Computed values

Calculations on the etch step CH2F2(g) → CH2F (on 1 O) + F (on 2 Ga), with the surface's O-Ga formed (CH2F2 breaking its C-F bond) on bare β-Ga2O3(010) (1.37 nm² cell) with r2SCAN+rVV10 (remark: the surface is metastable, as it has a lower form) yield a F-C distance at the transition state (a bond that the reaction breaks) of 1.91 Å and a lower bound on the transition state's imaginary frequency of 313 cm-1.
Calculations on the etch step CHF3(g) → CHF2 (on 1 P) + F (on 1 In) (CHF3 breaking its C-F bond) on bare (110) facet of InP (periodic surface cell, 1.47 nm² in area) with r2SCAN+rVV10 yield a F-C distance at the transition state (a bond that the reaction breaks) of 1.93 Å and a lower bound on the transition state's imaginary frequency of 555 cm-1.